Simulation summary

## corundum-type In₂O₃
GLLB-SC results
calculated band gap E_g: 3.0 eV
expt.: band gap 3.0 eV (corundum type, approximate)

## trigonal ordered Sc₀.₅In₀.₂₅Ga₀.₂₅N [P3m1, No. 156], ordered, space group P3m1, 40% unlike pairs
PBE results
mean atomic volume: 14 Å3/atom

## tetragonal ordered Ca₀.₅Sr₀.₅SnO₃ [P4/mmm, No. 123]
LDA results
remark: doubtful
reciprocal of the direction-averaged inverse hole effective mass: 0.907 m_0

## rhombohedral ordered AgTa₀.₅Nb₀.₅O₃ [R3̄, No. 148]
mBJ results
CBM effective mass: 0.60 m_0